Calculated properties

1. m-hafnium(IV) oxide, technetium on the hafnium site, M_tot = 1 μ_B at q = +2, M_tot = 2 μ_B at q = +1: DD-r²SCAN (remark: such values missed their lab check) PL band width W(0 K) for electron capture by the +2 state 0.53 eV